| formula | symmetry | case | theory | theoretical smallest direct gap [eV] |
|---|---|---|---|---|
| RbBeCl3 | Cmc21, no. 36 | (010) face, 20.6 Å slab | MS2 | 5.748 |